Simulation summary

## Mg2ZrO4 (Imma), neutral O vacancy (next to 2 Mg and 2 Zr), 28-atom cell, from the pure elements
DFT (PBEsol) results
energy of formation: 6.75 eV

## TiMoS4 (P-6m2), neutral S vacancy (next to 3 Ti), 24-atom cell, from the pure elements
DFT (LDA) results
remark: doubtful: it includes the strain energy of another functional's geometry
energy of formation: 2.12 eV

## InAlSb2 (P3m1), neutral In interstitial, 36-atom cell, from the pure elements
DFT (PBEsol) results
remark: doubtful
energy of formation: 1.19 eV

## Bi2ScSbSe2Te4, neutral antimony on the bismuth site (Sb_Bi) (6-fold site) in a sheet, 20-atom supercell, referenced to the pure elements
DFT (PBE) results
energy of formation: 0.28 eV